DFT results

ordered Hf₀.₁₂₅Zr₀.₇₅Ti₀.₁₂₅N (P2/m, No. 10), uniaxially strained by -1.5% along [010] by DFT-PBEsol → mean atomic volume 11.4 Å³/atom
NbO₁₀Ta₂V (Pm, No. 6), +2% equibiaxial strain in (100) by GLLB-SC → calculated smallest direct gap 2.792 eV
GeN₄Sn₂ (P2₁/m, No. 11), uniaxially strained by +1.5% along [001] by DFT (r2SCAN) → lattice parameter a 8.525 Å, b 3.306 Å, cell length c 8.744 Å, mass density 5.682 g/cm^3, mean nearest-neighbor separation 1.924 Å, minimum first-shell distance around N 1.832 Å
ordered Hf₀.₅Zr₀.₅NbO₄ (Pm, No. 6), uniaxially strained by -0.75% along [001] by MACE-MPA-0 (machine-learned potential) → mean atomic volume 11.4 Å³/atom
FeGe₂Mn (P6/mmm, No. 191), under biaxial strain of +1% in the (0001) plane, other dimensions fixed by DFT (LDA) → magnetic moment per atom 0.68 μB per atom
Al₂In₄P₃Sb₃ (P3m1, No. 156), uniaxially strained by +2.25% along [0001] by DFT (r2SCAN) → E_strained − E_unstrained 4.623 meV atom⁻¹, uniaxial normal stress (compression negative) 2.257 GPa
rutile SnO2 (P42/mnm), +2% biaxial strain in the (001) plane by HSE06@PBE → calculated smallest direct gap 2.525 eV [observed: unstrained SnO2 (rutile, P42/mnm): band gap 3.6 eV (single crystal)]
AlGaInN₃ (Cc, No. 9) by DFT-PBE → lattice parameter a 9.932 Å, b 5.719 Å, cell length c 5.329 Å, mass density 5.563 g/cm^3, mean nearest-neighbor separation 1.961 Å, conventional-cell β 90.08 degrees
ordered TlBr₀.₅I₀.₅ (P4/mmm, No. 123) by DFT-PBE → bulk elastic modulus 15 GPa
CGaSc₃ (Pm3̄m, No. 221) by PET-OMat-S (machine-learned potential) → longitudinal wave velocity of the polycrystalline aggregate 7.232 km/s, speed of sound (shear waves, polycrystal) 4.554 km/s, elastic Debye temperature θD 569.1 K
Ag₂CuSn (Fm3̄m, No. 225) by DFT-PBE → calculated bandgap 0.00 eV
CsCl-type HgLi by DFT-PBE → bulk elastic modulus 32 GPa
ordered Ta₀.₅Nb₀.₅O₂ (Cmmm, No. 65) by CHGNet 0.3.0 (machine-learned potential) → mean atomic volume 12.2 Å³/atom
chromium niobate (CrNbO₄) (I4̄m2, No. 119), +1% equibiaxial strain in (001) by DFT (LDA) → electronic DOS in a window of about ±0.2 eV centered on the Fermi energy 0.115 states/eV per atom, spin polarisation near the Fermi level 66.88 %, largest on-site spin moment 2.698 Bohr magnetons
MgZn3B (P6/mmm), at 6 GPa by DFT-PBEsol → calculated bandgap 0.00 eV
hexagonal LaCl3 (P63/m), -1.6% biaxial strain in the (0001) plane by DFT-PBE → E_strained − E_unstrained 1.774 meV atom⁻¹, mean in-plane normal stress in the tension-positive convention -0.664 GPa